Formula, Space group, Theory, Result
(O₂)RhF₆, P1̄, r2SCAN+rVV10, elastic constant (C24) 0.0 GPa; elastic constant (C25) 0.4 GPa; elastic constant (C26) 0.9 GPa
MgCoMn₃O₈, Cm, r2SCAN+U, elastic constant (C11) 213 GPa; elastic constant (C12) 88.6 GPa; elastic constant (C13) 89.8 GPa; elastic constant (C22) 254 GPa; elastic constant (C23) 76.0 GPa; elastic constant (C33) 248 GPa
Na₂Ca₂Ta₃O₁₀, I4/mmm, r²SCAN, elastic constant (C44) 27.3 GPa
Pd₂Au, C2/c, r²SCAN, elastic constant (C66) 16.8 GPa; elastic constant (C15) -3.9 GPa; elastic constant (C25) 1.7 GPa
Ag₂MgAsS₄, I4̄, r²SCAN, elastic constant (C16) -3.1 GPa
Sr2InGa7, P-4m2, r²SCAN, elastic constant (C44) 23.8 GPa
Ca2NiPtO6, C2/m, r2SCAN+U, elastic constant (C44) 24.8 GPa; elastic constant (C25) 0.0 GPa
La₂Zn₄Ga₃Ge, P4̄m2, r²SCAN, elastic constant (C44) 31.6 GPa